Simulation summary

W-Pt-Pd compound W2PtPd3 (space group No. 25) | PBEsol | bulk modulus K 284 GPa
LaIn2BiTe3S (space group No. 6) | PBEsol | bulk modulus K 26 GPa
Al4NP2Sb (space group No. 156) | PBEsol | bulk modulus K 81 GPa
CaCdSe2 (space group R-3m) | PBEsol | bulk modulus K 60 GPa
Y-Ti-Pd-Cu compound YTiPdCu (space group No. 216) | HSE06 (remark: doubtful: the cell is unstable against strain in DFT) | bulk modulus K 86 GPa
Ca-Mg-Sn compound CaMgSn (space group No. 62) | PBEsol | bulk modulus K 44 GPa
Cu-Ga compound Cu7Ga (space group No. 225) | HSE06 | bulk modulus K 128 GPa
RbAg2Cl3 (rubidium silver chloride) (space group No. 71) | SevenNet-l3i5 (machine-learned potential) | bulk modulus K 24 GPa
Li2PbGeSe4 (space group No. 121) | PBEsol | bulk modulus K 40 GPa
Ni2ZrTiO6 (nickel zirconium titanium oxide) (space group No. 146) | PET-OMat-S (machine-learned potential) | bulk modulus K 160 GPa
V-Ru-Co compound VRuCo2 (space group No. 123) | r²SCAN | bulk modulus K 282 GPa
Ge4C (space group C2/m) | PBEsol | bulk modulus K 92 GPa